Computed values

MgMnO2 (space group P21/m), applied [100]–[010] shear of +2.25% by r²SCAN -> net spin moment 0.00 μB/atom
Zr2Cr2CN3 (space group Imm2), constrained to the Zr2Mo2CN3 lattice by GGA-PBEsol -> net spin moment 0.14 μB/atom
Fe2Co3 (space group P3m1), uniaxial strain ε = -2% along [0001] by BLYP -> net spin moment 1.69 μB/atom
Fe3Pt2PdNi6 (space group Pmm2) by DFT-LDA -> net spin moment 1.11 μB/atom
SbNiF6 (space group R-3) by HSE12s -> net spin moment 0.12 μB/atom
TaFe4Hg (space group F-43m), constrained to the TaFe4Zn lattice by GGA-PBEsol -> net spin moment 0.95 μB/atom
infinite-layer YNiO2 (space group P4/mmm) by optPBE-vdW (remark: doubtful) -> net spin moment 0.05 μB/atom
FeNiAs (space group P-62m), 120° magnetic order by optB86b-vdW -> net spin moment 0.00 μB/atom
MnMoPtNi (space group Pmmm) by WC (remark: doubtful) -> net spin moment 0.29 μB/atom
MnNiSeS3 (space group Cm) by HSE -> net spin moment 0.45 μB/atom
Sc3Zr3MnSb2 (space group P-62m), at 3 gigapascals by vdW-DF2 (remark: doubtful: the result may owe much to the strain of another method's geometry) -> net spin moment 0.00 μB/atom
FeCoAs (space group P-62m) by GGA-PBEsol -> net spin moment 0.72 μB/atom
VPtS4 (space group Cm), up-up-down spin configuration by rev-vdW-DF2 -> net spin moment 0.05 μB/atom
VAu3 (space group Pm-3m), constrained to the VPt3 lattice by r2SCAN+rVV10 -> net spin moment 0.91 μB/atom
CrInAl2 (space group I4/mmm) by GGA-PBEsol -> net spin moment 0.00 μB/atom
La6GdSe8 (space group Fm-3m), biaxial ε∥ = -1.2%, (001) plane by HSE -> net spin moment 0.49 μB/atom
CaMn2P2 (space group P-3m1) by GGA-PBEsol -> net spin moment 0.68 μB/atom
KOsF6 (space group R-3) by SOGGA -> net spin moment 0.38 μB/atom
CrCo7 (space group P4/mmm), +3% biaxial strain parallel to (001), zero out-of-plane strain by TASK -> net spin moment 2.02 μB/atom
ScMnC2 (space group P4/nmm) by PBEsol+SOC -> net spin moment 0.26 μB/atom
Mo2Ru7Co3 (space group Pm), applied [100]–[010] shear of +6.75% by r²SCAN -> net spin moment 0.28 μB/atom
U2Cu4Sb5 (space group I4/mmm) by PBEsol+D3(BJ) -> net spin moment 0.34 μB/atom
CeIrAl4Sn2 (space group P4/mmm) by r²SCAN -> net spin moment 0.14 μB/atom
Ru2VCr2N5 (space group R3m) by r²SCAN (remark: doubtful) -> net spin moment 0.56 μB/atom
NaSr2Fe2N3 (space group C2/c), uniaxial strain ε = -4.5% along [100] by HSE -> net spin moment 0.00 μB/atom
Co2NiAl (space group Fm-3m), +1.6% [111] uniaxial strain, lateral dimensions fixed by BEEF-vdW -> net spin moment 0.67 μB/atom
MnCoPd2Ni8 (space group P-1) by HSE -> net spin moment 1.14 μB/atom
NiRhF6 (space group P312) by r²SCAN -> net spin moment 0.38 μB/atom
MnCr2SiSe6 (space group R3), biaxial ε∥ = +1%, (0001) plane by r²SCAN -> net spin moment 1.10 μB/atom
PbVS3 (space group Cmc21), antiferromagnetic order between adjacent (100) planes by GGA-PBEsol -> net spin moment 0.00 μB/atom
Sc4Co2PdZn (space group R-3m), ferromagnetically ordered by r²SCAN -> net spin moment 0.12 μB/atom
CrFe2Ni5 (space group I4/mmm), -3% biaxial strain in the (001) plane by r²SCAN (remark: doubtful: it relaxed to a cell whose proportions differ from the given one's by over 8%) -> net spin moment 1.53 μB/atom